{"compound": "2H-MoS2 (P63/mmc) with Br on 1% of the S sites (3.7×10²⁰ cm⁻³)", "system": "bulk layered crystal, periodic array of neutral dopants, at the undoped r2SCAN+rVV10 lattice, site symmetry m, no spin-orbit coupling", "method": "TASK on r²SCAN+rVV10 geometries", "remark": "not checked against measurements; another form is close in energy, and other methods may prefer it", "projection of the CBM state onto Br [%]": 1.9, "conduction-band-edge spin splitting ΔEc (minority − majority) [eV]": -0.023}